Simulation summary

RPBE-D3//r²SCAN+rVV10 gives O$_{3}$(ads) on a-HfO$_{2}$, OH site density 6.7 /nm² (coverage 0.84 per nm², intact) (remark: not checked against measurements; the gap nearly closes, so it's sensitive to the cell and method; one small patch, and a learned potential made the glass) an adsorption energy, negative when adsorption is favourable of -0.39 eV.
r²SCAN+rVV10 gives NiCp2 adsorbed on bare Ru(0001) (coverage 0.99 per nm², intact) (remark: this method missed its lab check; partly dissociated, with a bond stretched by over 18%) an adsorption energy, negative when adsorption is favourable of -3.86 eV.
HSE06-D3//r²SCAN+rVV10 gives WCl$_{5}$ on Si(100)-(2×1) where every dimer carries one OH on one atom and one H on the other, the OH always on the same side of the row (coverage 0.85 per nm², intact) (remark: not checked against measurements) an adsorption energy, negative when adsorption is favourable of -1.61 eV.
rev-vdW-DF2 predicts that the SiH$_{4}$ adsorption complex on clean Cu(111) (coverage 1.14 per nm², intact) (remark: the same calculation in r2SCAN+rVV10 missed its lab check) has an adsorption energy, negative when adsorption is favourable of -0.28 eV.
HSE06-D3//r²SCAN+rVV10 gives Mo(CO)6 adsorbed on bare rutile TiO2(110) (coverage 0.87 per nm², intact) (remark: not checked against measurements; depends on the slab's thickness) an adsorption energy, negative when adsorption is favourable of -1.06 eV.
rev-vdW-DF2 gives adsorbed CO on clean NiAl(110) (coverage 1.08 per nm², intact) (remark: the same calculation in r2SCAN+rVV10 missed its lab check) an adsorption energy, negative when adsorption is favourable of -1.28 eV.
CCSD(T)-corrected RPA+rSE//r²SCAN+rVV10 gives AlCl3 adsorbed on α-cristobalite SiO2(101) with 4.9 F per nm² (coverage 0.61 per nm², intact) (remark: not checked against measurements; counts from the monomer, though the vapour can be largely dimers) an adsorption energy, negative when adsorption is favourable of -0.64 eV.
r²SCAN+rVV10 gives SiMe3F adsorbed on amorphous Al2O3 with 7.2 OH per nm² (coverage 0.90 per nm², intact) (remark: not checked against measurements; one small patch, and a learned potential made the glass; the surface is metastable, as it has a lower form) an adsorption energy, negative when adsorption is favourable of -0.83 eV.
r²SCAN+rVV10//rev-vdW-DF2 gives atomic Br adsorbed on Si/Ti-terminated C54-TiSi2(131) (axes a < b < c) (remark: the same calculation in rev-vdW-DF2 missed its lab check) a surface binding energy of the adsorbate, E$_{b}$ (negative if bound) of -3.86 eV and a formation energy (reference species: HBr(g), H$_{2}$(g)) of -2.17 eV.
r²SCAN+rVV10 predicts that the SiF$_{2}$ adsorption complex on clean W(110) (coverage 0.88 per nm², intact) (remark: this method missed its lab check) has an adsorption energy, negative when adsorption is favourable of -3.04 eV.
r²SCAN+rVV10//rev-vdW-DF2 gives MoCp(CO)2(NO) adsorbed on Mo(110) precovered with 11.4 O per nm² (1.75 nm² cell) (remark: the same calculation in rev-vdW-DF2 missed its lab check on clean surfaces; the layer rearranges into a higher form than its reference, and a lower one may exist; the layer has a lower arrangement that the search missed) a surface binding energy of the adsorbate, E$_{b}$ (negative if bound) of -3.58 eV.
RPBE-D3//r²SCAN+rVV10 gives CO adsorbed on bare wurtzite-phase ZnO(10$\bar{1}$0) (coverage 0.75 per nm², intact) an adsorption energy, negative when adsorption is favourable of -0.53 eV.